[DFT (PBEsol)] PdCu2In (P4/mmm): volume = 14.3 Å³/atom
[DFT (r2SCAN)] ZrRu2Si (Fm-3m, cubic), -3% strain applied along the [001] axis: volume = 14.5 Å³/atom